Within HSE06 ΔSCF on r2SCAN+rVV10 geometries, a C atom (bonded to 2 H, N and C; one of 2 alike) of intact adsorbed HNEt2 on hydroxylated monoclinic HfO2(-111), with 2.3 terminal OH and 2.3 bridging OH per nm² (coverage 0.76 per nm²) (remark: its lab check passed, but had no case like this) is found to have a C 1s core ionization energy (relative to the vacuum level of the surface with no adsorbate, calibrated using one experimental peak) of 290.77 eV.